[r²SCAN] TaNb2Cr2N5 [Imm2]: a = 3.046 Å, unit cell dimension b = 4.280 Å, unit cell dimension c = 15.47 Å, calculated density = 8.904 g/cc, average nearest-neighbor distance = 2.129 Å, shortest Cr–neighbor distance in the first coordination shell = 2.106 Å
[rev-vdW-DF2] LiSbO2 [P4/nmm]: volume = 13 Å³/atom